Computed values

r2SCAN+rVV10 predicts that Na<sub>2</sub>PdF<sub>5</sub> in P2<sub>1</sub>/c has a formation energy per atom of -2.30 eV/atom.
r2SCAN meta-GGA predicts that L21 Rh<sub>2</sub>HfAl has a formation energy per atom of -1.07 eV/atom.
r2SCAN meta-GGA predicts that W3Mo in Fm-3m has a formation energy per atom of -0.01 eV/atom.
r2SCAN+rVV10 predicts that stannite Ag<sub>2</sub>CdSnS<sub>4</sub> has a formation energy per atom of -0.43 eV/atom. In the lab, Ag2CdSnS4 (phase not stated) shows a formation enthalpy of -383.3 kJ/mol (298 K).
r2SCAN+U predicts that MgGe(BO<sub>3</sub>)<sub>2</sub> in R-3 has a formation energy per atom of -2.57 eV/atom.
r2SCAN meta-GGA gives Ti2Nb2C3 in C2/m a formation energy per atom of -0.81 eV/atom.
r2SCAN meta-GGA gives Mn<sub>2</sub>VGa in Fm-3m a formation energy per atom of -0.31 eV/atom.
r2SCAN meta-GGA predicts that Cu2MgSiSeS3 in Pmn21 has a formation energy per atom of -0.79 eV/atom.
r2SCAN meta-GGA gives ErIrIn in P-62m a formation energy per atom of -0.83 eV/atom.
r2SCAN meta-GGA predicts that Ca2Pd2Si in Fdd2 has a formation energy per atom of -0.83 eV/atom.
r2SCAN meta-GGA gives Na<sub>3</sub>PO<sub>4</sub> in Pmn2<sub>1</sub> a formation energy per atom of -2.37 eV/atom. Measurements on Na3PO4 (tetragonal, P-421c) find a formation enthalpy of -1917 kJ/mol, or -2.484 eV/atom (298 K).
r2SCAN meta-GGA predicts that Zn2ScSbO6 in R3 has a formation energy per atom of -2.18 eV/atom.
r2SCAN+rVV10 gives Zn<sub>2</sub>SnSiAs<sub>4</sub> in I-4 a formation energy per atom of -0.25 eV/atom.
DFT (PBEsol) predicts that 2H-CuScO<sub>2</sub> in P6<sub>3</sub>/mmc has a formation energy per atom of -2.41 eV/atom.
r2SCAN+rVV10 gives PbSnTeSe in R3m a formation energy per atom of -0.46 eV/atom.
HSE06 hybrid DFT predicts that MnNb2O6 in Pbcn has a formation energy per atom of -2.64 eV/atom.